{"formula": "θ-aluminium oxide", "case": "Si-Si pair (Si_Al–Si_Al), charge -1, spin 1/2, on the Al site with 4 O at a mean 1.77 Å and the Al site with 6 O at a mean 1.93 Å, about Cs symmetry, nucleus: O with 4 Al at 1.82 to 2.00 Å, 3.71 Å from the atom with the most spin, mean of 2 alike", "xc": "HSE06", "remark": "this charge is never the stable one", "site-projected net spin of p character (PAW sphere) [electrons]": 0.014}
{"formula": "amorphous Si3N4 with 4.3 NH2 and 4.3 NH per nm²", "case": "etch step (*N)3SiF + HCl(g) → (*N)2SiClF + *NH (HCl breaking the Si-N back bond), at the Si that starts bonded to F at 1.61, N at 1.74, N at 1.74 and N at 1.75 Å, whose 1.74 Å bond breaks, 1.16 nm² cell", "xc": "transition-state theory on HSE06-D3(BJ)//r2SCAN+rVV10 with a CCSD(T) cluster correction", "remark": "r2SCAN+rVV10 missed its lab check on barriers; a higher saddle may lie on the way; a proton is already shared or passed in the adsorbed state; its edge-sharing tetrahedra may be unusually reactive; one patch of a glass that a learned potential made; one site of one small amorphous model; the saddle covers only a later part of the step; the surface is metastable, as it has a lower form", "decadic logarithm of the barrier-crossing rate constant in s⁻¹ from the adsorbed state at 25 °C": -27.5, "decadic logarithm of the barrier-crossing rate constant in s⁻¹ from the adsorbed state at 250 °C": -10.2, "decadic logarithm of the barrier-crossing rate constant in s⁻¹ from the adsorbed state at 600 °C": -1.0}
{"formula": "clean germanium (100) surface with p(2×2) dimer buckling", "case": "band of the C-H stretch of CH3 bonded to N (the lower in wavenumber of 2 such; one mode per cell) at the reacting site after the step Hf(NEtMe)4 → Hf(NEtMe)3* + NEtMe*, 1.3 nm² supercell", "xc": "PBEsol", "remark": "not checked against measurements; another conformer than in r2SCAN+rVV10; the product may have lower forms; rough, from few k-points", "in-plane IR intensity per cell (x + y) [km/mol]": 72}
{"formula": "ordered Hf0.5Zr0.5O2", "sg": "Pc", "case": "Al-Ti pair (Al_Hf–Ti_Hf), polar orthorhombic phase, Hf and Zr in alternate (001) planes, charge 0, spin 1/2, about C1 symmetry, nucleus: Zr with 7 O at 2.05 to 2.34 Å, 3.57 Å from the atom with the most spin", "xc": "r2SCAN on HSE06 geometries", "remark": "a lower, rearranged state exists; the isotropic part lacks core polarization; in a test radical the isotropic part was over 25% off the all-electron value", "Zr-91 spin-dipolar hyperfine constant A_dip (A∥ = A_iso + 2A_dip) [MHz]": -0.44}
{"formula": "AlMo3", "sg": "Pm-3n", "case": "Nb diffusion by exchange with a vacancy, substituting for Mo, as a complex with a vacant Mo site", "xc": "optB86b-vdW on r2SCAN geometries", "remark": "not checked against measurements", "binding energy of the solute–vacancy pair (positive values mean binding) [eV]": 0.15}
{"formula": "an extra Sn atom in amorphous Ni55W45", "case": "relaxed from the largest voids, mean over sites", "xc": "PBEsol on r2SCAN geometries", "remark": "the same calculation in r2SCAN missed its lab check; a learned potential made the glass; other atoms move most in some hops; single hops understate the barrier to diffusion", "activation energy of the lowest-barrier elementary jump [eV]": 2.18}
{"formula": "amorphous In-Ga-Zn oxide (In:Ga:Zn = 10:1:1)", "case": "Ga atom (bonded to 4 O at 1.80 to 1.90 Å), defect-free, quenched sample 6", "xc": "LAK on r2SCAN geometries", "remark": "such values missed their lab check; a learned potential made the glass; the sign means little, as η is near 1", "⁷¹Ga quadrupolar coupling constant C_Q [MHz]": 11.8}
{"formula": "aqueous-phase Si–Si bond scission by water (aided by H3PO4) in the SiHF2-SiH3 cluster model of Si", "case": "associative pathway, 3 additional explicit waters, etchant concentration 1 mol/L", "xc": "LC-ωPBE-D3(BJ)/SMD//B3LYP-D4", "remark": "this method missed its lab check", "Gibbs free energy of the reactant complex relative to the separated reactants at 25 °C [kJ mol⁻¹]": 15.3, "ΔG_TS1 referenced to the separate reactants (Si–O bond making and H transfer, T = 25 °C) [kJ mol⁻¹]": 44.7, "relative Gibbs energy of the intermediate adduct (25 °C, separated reactants taken as zero) [kJ mol⁻¹]": 27.8, "G_TS2 − ΣG(isolated reactants) at 25 °C (cleavage of the Si–Si bond and transfer of H) [kJ mol⁻¹]": 110.9, "Gibbs free energy of the product complex relative to the separated reactants at 25 °C [kJ mol⁻¹]": -91.2}
{"formula": "α-cristobalite SiO2(101) with 4.9 single silanols per nm²", "case": "band of the Zr-O stretch of OH bonded to Zr (mixed with the bend of OH bonded to Zr; 2 modes per cell) at the reacting site before the step Zr-O-H* + HfCl4 → Zr-O-HfCl3* + HCl (earlier: ZrCl4 binds at O-H and loses Cl as HCl, then H2O replaces the grafted group's Cl with OH, releasing HCl (three times)), 1.6 nm² cell", "xc": "rev-vdW-DF2", "remark": "not checked against measurements; less sure, as it couples to atoms that were held", "absolute IR intensity A per cell (E-field perpendicular to the surface) [km/mol]": 4.5}
{"formula": "gas-phase proton-transfer reaction Si(CH3)2(NH2)2 + NH3 → Si(CH3)(NH2)3 + CH4", "xc": "ωB97X-D3(BJ)", "new Si–N bond length in the first product [Å]": 1.72, "Si-N Mayer BO (bond formed, product 1)": 1.21, "Hirshfeld stockholder charge on the first product's silicon atom [e]": 0.45, "d(H–C) of the new bond in the second product [Å]": 1.10, "second-product Mayer bond order for the newly created H–C bond": 1.00}
{"formula": "β-Ga2O3", "sg": "C2/m", "case": "Mn on Ga's site, octahedral Ga site, charge +1, 3 unpaired electrons, no free-carrier scattering, 1e20 defects/cm³", "xc": "PBEsol (partly with r2SCAN force constants) + T-matrix and Boltzmann transport", "remark": "the same calculation in r2SCAN missed its lab check on dopants that give free carriers; leaves out scattering by the defect's spin or reorientation", "mode-averaged phonon scattering rate at 1.5 THz due solely to defect-induced mass disorder [ns⁻¹]": 0.022, "mode-averaged phonon scattering rate at 2 THz due solely to defect-induced mass disorder [ns⁻¹]": 0.084, "mode-averaged phonon scattering rate at 3 THz due solely to defect-induced mass disorder [ns⁻¹]": 0.37, "mode-averaged phonon scattering rate at 4 THz due solely to defect-induced mass disorder [ns⁻¹]": 3.0, "mode-averaged phonon scattering rate at 6 THz due solely to defect-induced mass disorder [ns⁻¹]": 4.1}
{"formula": "monoclinic zirconium oxide", "sg": "P21/c", "case": "Ge-Hf pair (Ge_Zr–Hf_Zr), charge -1, spin 1/2, about C1 symmetry, nucleus: O with 3 Zr at 2.09 to 2.17 Å, 2.58 Å from the atom with the most spin", "xc": "HSE06", "remark": "this charge is never the stable one", "Fermi contact hyperfine coupling a_iso of ¹⁷O [MHz]": -56.3, "¹⁷O dipolar hyperfine coupling T (A∥ = a_iso + 2T) [MHz]": -9.00, "¹⁷O NQCC [MHz]": 0.46, "asymmetry parameter η": 0.75, "Voronoi spin population of the atom [electrons]": 0.070, "s-projected spin magnetization within the atom's PAW sphere [electrons]": 0.007}
{"formula": "4H-SiC", "sg": "P63mc", "case": "vanadium (V, which isn't a vacancy) on Si's site next to a vacancy of Si, on the hexagonal site of Si and the quasi-cubic site of Si, net spin 2 μB at charge -1 and 1 μB at charge -2", "xc": "HISS", "remark": "the spin is unsure; a lower electronic state was found; from an extrapolated curve; such barriers missed their lab check, and real ones can be far lower", "classical barrier to electron trapping by the defect in charge state -1, from configuration-coordinate curves [eV]": 0.13}
{"formula": "W at the fcc Cu Σ27(115)[1-10] symmetric tilt grain boundary", "case": "solute swapped for a Cu atom 2.0 Å from the plane of the boundary, one per 1.00 nm² of boundary area", "xc": "r²SCAN", "remark": "this method missed its lab check", "E_seg vs. substitutional solute in bulk Cu (E_seg < 0: segregation favored) [eV]": -0.09}
{"formula": "wurtzite-type AlN with yttrium substituted on 8.33% of the cation sites", "case": "(0001) film, -2% biaxial strain, one Al44Y4N48 SQS, lowest-barrier unconstrained switching path found, 48 f.u.", "xc": "r²SCAN", "remark": "not checked against measurements", "ferroelectric switching barrier [meV per formula unit]": 68.6}
{"formula": "second transition state in the aqueous oxidation of the Si-B bond of SiF3-BH3⁻ (a cluster model of boron-doped silicon) by peracetic acid", "case": "3 further explicit waters, etchant at 1 mol/L, multistep oxidation; at this point: B-O forms, Si-B breaks, O-O breaks and H transfer", "xc": "ωB97M-V/SMD//B3LYP-D4", "Si–B(leaving group) Wiberg bond index": 0.80, "q_IAO(central Si) [e]": 1.74, "net atomic charge of the leaving B from IAO population analysis [e]": -0.77}